## Au1 Co1 O2 (10-10) (space group R-3m), 8.3 Å slab
r2SCAN meta-GGA results
average nearest-neighbor distance ⟨dNN⟩: 1.919 Å
film thickness measured between the outermost atomic centers: 7.606 Å
minimum interatomic distance: 1.766 Å

## Br1 N1 Zn2 (1 0 0) (space group Pna2_1), 15.5 Å slab
DFT (PBEsol) results
average nearest-neighbor distance ⟨dNN⟩: 2.023 Å
film thickness measured between the outermost atomic centers: 13.93 Å
minimum interatomic distance: 1.810 Å

## Sc1 Se2 (0 0 1) (space group C2/m), 20.9 Å slab
HSE06 hybrid DFT results
average nearest-neighbor distance ⟨dNN⟩: 2.546 Å
film thickness measured between the outermost atomic centers: 18.82 Å
minimum interatomic distance: 2.364 Å

## Au2 In1 Sb1 (11-20) (space group P-6m2), 6.5 Å slab
r2SCAN meta-GGA results
average nearest-neighbor distance ⟨dNN⟩: 2.763 Å
film thickness measured between the outermost atomic centers: 4.651 Å
minimum interatomic distance: 2.705 Å

## TiAu2Cu (space group P4/mmm), (110) surface, 6.3 Å film
r2SCAN meta-GGA results
average nearest-neighbor distance ⟨dNN⟩: 2.684 Å
film thickness measured between the outermost atomic centers: 4.276 Å
minimum interatomic distance: 2.659 Å

## fluorite-type AuGa2 (1 1 1), 14.0 Å slab
r2SCAN meta-GGA results
average nearest-neighbor distance ⟨dNN⟩: 2.627 Å
film thickness measured between the outermost atomic centers: 12.15 Å
minimum interatomic distance: 2.609 Å

## Sn2 Ta1 (1 0 1) (space group I4/mcm), 10.8 Å slab
r2SCAN meta-GGA results
average nearest-neighbor distance ⟨dNN⟩: 2.815 Å
film thickness measured between the outermost atomic centers: 9.419 Å
minimum interatomic distance: 2.692 Å

## AlB2-type TaB2 (10-11) (space group P6/mmm), 8.3 Å slab
r2SCAN meta-GGA results
average nearest-neighbor distance ⟨dNN⟩: 1.949 Å
film thickness measured between the outermost atomic centers: 6.861 Å
minimum interatomic distance: 1.703 Å

## Al1 Ba1 Cu2 (10-10) (space group P6_3/mmc), 11.1 Å slab
r2SCAN meta-GGA results
average nearest-neighbor distance ⟨dNN⟩: 2.613 Å
film thickness measured between the outermost atomic centers: 9.946 Å
minimum interatomic distance: 2.397 Å

## PtAu (space group Cmmm), (100) surface, 5.6 Å film
r2SCAN meta-GGA results
average nearest-neighbor distance ⟨dNN⟩: 2.640 Å
film thickness measured between the outermost atomic centers: 4.227 Å
minimum interatomic distance: 2.587 Å

## Ba8 Ga2 Zn1 (1 1 0) (space group C2/m), 11.0 Å slab
DFT (PBEsol) results
average nearest-neighbor distance ⟨dNN⟩: 3.304 Å
film thickness measured between the outermost atomic centers: 10.54 Å
minimum interatomic distance: 3.213 Å

## BaAu2InSn (space group I-4m2), (100) surface, 6.9 Å film
r2SCAN meta-GGA results
average nearest-neighbor distance ⟨dNN⟩: 2.907 Å
film thickness measured between the outermost atomic centers: 4.962 Å
minimum interatomic distance: 2.717 Å

## Na4 Se4 Sn1 (1 0 1) (space group P-42_1c), 10.8 Å slab
DFT (PBEsol) results
average nearest-neighbor distance ⟨dNN⟩: 2.699 Å
film thickness measured between the outermost atomic centers: 10.21 Å
minimum interatomic distance: 2.500 Å

## Ba1 O6 Pt1 Ru1 (11-20) (space group P312), 5.3 Å slab
r2SCAN meta-GGA results
average nearest-neighbor distance ⟨dNN⟩: 1.892 Å
film thickness measured between the outermost atomic centers: 4.051 Å
minimum interatomic distance: 1.729 Å

## Ag2 Cu1 Sn1 Te4 (1 0 0) (space group I-42m), 6.1 Å slab
DFT (PBEsol) results
average nearest-neighbor distance ⟨dNN⟩: 2.686 Å
film thickness measured between the outermost atomic centers: 6.548 Å
minimum interatomic distance: 2.616 Å

## Au4 La1 Mg2 Zn1 (11-20) (space group R-3m), 9.0 Å slab
r2SCAN meta-GGA results
average nearest-neighbor distance ⟨dNN⟩: 2.760 Å
film thickness measured between the outermost atomic centers: 6.890 Å
minimum interatomic distance: 2.667 Å

## IrRh2Pt (space group P4/mmm), (110) surface, 5.7 Å film
r2SCAN meta-GGA results
average nearest-neighbor distance ⟨dNN⟩: 2.641 Å
film thickness measured between the outermost atomic centers: 3.782 Å
minimum interatomic distance: 2.615 Å

## Ba1 Mn1 P1 (1 0 0) (space group P4/nmm), 3.8 Å slab
DFT (PBEsol) results
average nearest-neighbor distance ⟨dNN⟩: 2.505 Å
film thickness measured between the outermost atomic centers: 2.444 Å
minimum interatomic distance: 2.222 Å

## cubic BAs (space group F-43m), (110) surface, 22.0 Å film
r2SCAN meta-GGA results
average nearest-neighbor distance ⟨dNN⟩: 2.057 Å
film thickness measured between the outermost atomic centers: 20.64 Å
minimum interatomic distance: 2.000 Å

## B1 Ca1 N1 Pd1 (1 0 0) (space group P4/nmm), 16.8 Å slab
r2SCAN meta-GGA results
average nearest-neighbor distance ⟨dNN⟩: 1.832 Å
film thickness measured between the outermost atomic centers: 15.12 Å
minimum interatomic distance: 1.328 Å

## PdGaAl (space group I4mm), (100) surface, 6.7 Å film
r2SCAN meta-GGA results
average nearest-neighbor distance ⟨dNN⟩: 2.578 Å
film thickness measured between the outermost atomic centers: 5.296 Å
minimum interatomic distance: 2.550 Å

## Ag5 Cu3 (1 0 0) (space group C2/m), 4.5 Å slab
r2SCAN meta-GGA results
average nearest-neighbor distance ⟨dNN⟩: 2.582 Å
film thickness measured between the outermost atomic centers: 3.877 Å
minimum interatomic distance: 2.421 Å

## Al1 Cu1 Zr1 (10-10) (space group P-62m), 22.7 Å slab
r2SCAN meta-GGA results
average nearest-neighbor distance ⟨dNN⟩: 2.584 Å
film thickness measured between the outermost atomic centers: 21.43 Å
minimum interatomic distance: 2.504 Å

## Al3 Au3 La1, (100) surface slab, roughly 9 angstroms thick, using the ordered phase's crystallographic axes, outermost aluminum atoms replaced by indium
DFT (PBEsol) results
average nearest-neighbor distance ⟨dNN⟩: 2.662 Å
separation of the outermost nuclei along the surface normal: 7.507 Å
minimum distance d_min from a substitution site to any atom in the rest of the slab: 2.724 Å